Task: estimate the r2SCAN+rVV10 result for a surface Ta atom (bonded to 10 Ta, and to O of the adsorbate; 0.1 Å above the adsorbate-free surface's top heavy atom; one of 2 alike) beside intact adsorbed iPrOH on bare (110)-oriented tantalum surface (surface coverage 0.81 nm⁻²) (remark: at best metastable, as a reacted form is lower).
Answer: smallest bond length d(Ta–Ta) 2.80 Å, d_max(Ta–Ta) 3.39 Å and r(Ta_surf–O_ads) 2.36 Å